DFT results

Formula; Space group; Theory; Colour CIELAB (L*); Colour CIELAB (a*); Colour CIELAB (b*); Colour CIELAB (C*)
hexagonal Ti4CuSnN2; P-6m2; DFT (r2SCAN); 78; -3; 2; 4
monoclinic Pt8Cu2Ga; C2/m; DFT (r2SCAN); 86; -1; 4; 4
hexagonal LuNi2Be3; P6/mmm; DFT (r2SCAN); 78; 0.00; 6; 6
rhombohedral MgIr4Ga3; R-3m; DFT (r2SCAN); 74; 1; 1; 2
monoclinic V4CN; P21/c; DFT (r2SCAN); 79; 1; -1; 1
Al; -; DFT (r2SCAN); 95; -1; -1; 1
La3Ru2Ga4; C2/m; DFT (r2SCAN); 77; 2; 0.00; 2
NiCuAl; P63/mmc; DFT (r2SCAN); 75; -3; 0.00; 3